Calculated properties

Within PET-MAD-S 1.6 (machine-learned potential), a (11-20) slab of KNaHg2Br6 (R-3, rhombohedral) (3.6-Å-thick slab) is found to have a surface formation energy of 0.11 J m-2.

A (11-20) slab of W2RuNi2Si4 (P3m1, trigonal) (7.8-Å-thick slab) was studied in HISS (remark: doubtful: it includes the strain energy of another functional's geometry), where its surface formation energy equals 2.07 J m-2.

Within r²SCAN, a (101) slab of MgTi2Ir2 (P4/mbm, tetragonal) (10.9-Å-thick slab) is found to have a surface formation energy of 2.09 J m-2.

Within HSE, a (100) slab of K2PdTe2 (Immm, orthorhombic) (8.0-Å-thick slab) (remark: doubtful: it includes the strain energy of another functional's geometry) is found to have a surface formation energy of 0.57 J m-2.

Within GGA-PBEsol, the (100) surface of LaAu2GaSi (P4/nmm) (4.3 Å film) is found to have a surface formation energy of 1.25 J m-2.

A (10-11) slab of In6Sn7 (R-3m, rhombohedral) (10.9-Å-thick slab) was studied in WC (remark: doubtful: it includes the strain energy of another functional's geometry), where its surface formation energy equals 0.38 J m-2.

Within GGA-PBEsol, the (110) surface of Sc5CoAg4 (P4/mmm) (9.2 Å film) is found to have a surface formation energy of 1.28 J m-2.

Within r2SCAN+rVV10+SOC, a (110) slab of Ge5Te6 (C2/m, monoclinic) (17.5-Å-thick slab) (remark: doubtful: it includes the strain energy of another functional's geometry) is found to have a surface formation energy of 0.32 J m-2.

Within PET-OMat-S (machine-learned potential), a (001) slab of Co2Pt2Ni3 (I4/mmm, tetragonal) (12.2-Å-thick slab) is found to have a surface formation energy of 1.69 J m-2.

Within GGA-PBEsol, the (001) surface of CaPb4S5 (Immm) (10.4 Å film) is found to have a surface formation energy of 0.62 J m-2.

The (100) surface of BaAu2GaAl (I-4m2) (6.7 Å film) was studied in GGA-PBEsol, where its surface formation energy equals 0.89 J m-2.

A (010) slab of Nb2Ni2GeSi (Pmc21, orthorhombic) (14.2-Å-thick slab) was studied in r²SCAN, where its surface formation energy equals 2.45 J m-2.

A (110) slab of wolframite-type magnesium molybdate (P2/c, monoclinic) (10.9-Å-thick slab) was studied in GGA-PBEsol, where its surface formation energy equals 0.77 J m-2.

Within r2SCAN+SOC, a (010) slab of Ga2Al2NP3 (Cm, monoclinic) (9.1-Å-thick slab) is found to have a surface formation energy of 0.78 J m-2.

A (11-20) slab of VMo2C2 (R-3m, rhombohedral) (8.9-Å-thick slab) was studied in r2SCAN+SOC (remark: doubtful: it includes the strain energy of another functional's geometry), where its surface formation energy equals 3.01 J m-2.

The (11-20) surface of Y3C (R-3m) (5.3 Å film) was studied in r²SCAN, where its surface formation energy equals 1.26 J m-2.

A (010) slab of MoInO4 (Cmmm, orthorhombic) (10.2-Å-thick slab) was studied in GAM (remark: doubtful: it includes the strain energy of another functional's geometry), where its surface formation energy equals 0.50 J m-2.

Within SevenNet-l3i5 (machine-learned potential), the (010) surface of Cu3BiSe4 (Pmn21) (13.7 Å film) is found to have a surface formation energy of 0.24 J m-2.

A (110) slab of Zr4PdAu (P4/mmm, tetragonal) (9.3-Å-thick slab) was studied in GGA-PBEsol, where its surface formation energy equals 1.90 J m-2.

A (311) slab of copper germanide (Pm-3m, cubic) (5.5-Å-thick slab) was studied in GAM (remark: doubtful: it includes the strain energy of another functional's geometry), where its surface formation energy equals 1.37 J m-2.

Within r²SCAN, the (001) surface of LaO3 (Cmcm) (6.2 Å film) is found to have a surface formation energy of 0.82 J m-2.

Within HSE, a (100) slab of IrCo7Ni2 (C2/m, monoclinic) (6.2-Å-thick slab) (remark: doubtful: it includes the strain energy of another functional's geometry) is found to have a surface formation energy of 2.17 J m-2.

Within PET-OMAD-S (machine-learned potential), a (110) slab of Nb2Ru3In (P4/mmm, tetragonal) (6.7-Å-thick slab) is found to have a surface formation energy of 1.92 J m-2.

Within GGA-PBEsol, the (100) surface of RhAl8 (I4/mmm) (16.8 Å film) is found to have a surface formation energy of 1.18 J m-2.